Computed values

compound & space group & functional & V/N [Å³/atom] \\
\hline
tetragonal Y2AsBi & #123 & r²SCAN & 28.2 \\